At the PET-OMat-S (machine-learned potential) level, cubic Hf-Ir-Sn compound HfIrSn (space group F-43m, cubic) shows a softest optical mode frequency at q = 0 (negative if unstable) of 121.1 cm-1. According to rVV10, monoclinic PdSnSe4 (palladium tin selenide) (space group P2/m, monoclinic) has a softest optical mode frequency at q = 0 (negative if unstable) of 78.49 cm-1. At the PET-OMat-S (machine-learned potential) level, cubic LaCrF6 (lanthanum chromium fluoride) (space group Fm-3m, cubic) shows a softest optical mode frequency at q = 0 (negative if unstable) of 28.34 cm-1. According to GGA-PBEsol, In5As3Sb2 (space group C2/m) has a softest optical mode frequency at q = 0 (negative if unstable) of 35.77 cm-1. According to PET-MAD-S 1.6 (machine-learned potential), tetragonal W-Rh compound WRh2 (space group I4_1/amd, tetragonal) has a softest optical mode frequency at q = 0 (negative if unstable) of 85.67 cm-1. According to SevenNet-l3i5 (machine-learned potential), hexagonal V4SnC2Se (space group P-6m2, hexagonal) has a softest optical mode frequency at q = 0 (negative if unstable) of 74.43 cm-1. According to PET-OMAD-S (machine-learned potential), In8GaSn6 (space group R-3) has a softest optical mode frequency at q = 0 (negative if unstable) of 19.94 cm-1. At the GGA-PBEsol level, tetragonal Ta-Ir-Co compound Ta4IrCo (space group P4/mcc, tetragonal) shows a softest optical mode frequency at q = 0 (negative if unstable) of 77.98 cm-1.